Simulation summary

- polar Pca2₁ phase of ZrO$_{2}$ with 12.5 cat.% La and compensating vacancies on 3.12% of O sites, epitaxially strained to the (001) plane of the polar phase at -2% biaxial strain, in its own lowest-energy orientation, single Zr$_{28}$La$_{4}$O$_{62}$ SQS: LDA (remark: not checked against measurements; the best-oriented polar phase is strongly distorted) shortest axis of the pseudocubic unit cell 4.992 Å, intermediate-length cell edge in the pseudocubic setting 5.099 Å, length of the longest pseudocubic cell edge 5.266 Å